| crystal | symmetry | method | V/N [Å³ per atom] |
|---|---|---|---|
| GaAsAl4N2P4 | Cm | HSE06 | 17.3 |
| MgBeZn4S6 | Cm | PBEsol | 18.8 |